Calculated properties

At the r2SCAN + spin-orbit coupling level, GaInRb2Br6 (space group No. 225) shows a valence-band spin-splitting energy of 0.00 meV, a valence-band spin-splitting coefficient α of 0.00 eV Å, a SOC-induced conduction-band spin splitting of 0.00 meV and a spin-splitting parameter α of the conduction band of 0.00 eV Å.
At the r2SCAN + spin-orbit coupling level, AcNa2IO6 (space group No. 14) shows a valence-band spin-splitting energy of 0.00 meV, a valence-band spin-splitting coefficient α of 0.00 eV Å, a SOC-induced conduction-band spin splitting of 0.00 meV and a spin-splitting parameter α of the conduction band of 0.00 eV Å.
According to r2SCAN + spin-orbit coupling, HfGa2MgO6 (space group No. 146) has a valence-band spin-splitting energy of 42 meV and a SOC-induced conduction-band spin splitting of 0.00 meV.
According to r2SCAN + spin-orbit coupling, Al6Sr4PoO12 (space group No. 217) has a valence-band spin-splitting energy of 0.00 meV and a SOC-induced conduction-band spin splitting of 0.00 meV.